Computed values

1. Si$_{2}$Cl$_{6}$/Ni(111), clean surface, molecular adsorbate, areal density 1.20 nm⁻²: r²SCAN+rVV10 (remark: at best metastable, as a reacted form is lower in r2SCAN+rVV10) closest nonbonded contact between adsorbate Cl and surface Ni 3.03 Å, largest change in silicon-silicon bond length on adsorption 0.037 Å, largest change in silicon-chlorine bond length on adsorption 0.009 Å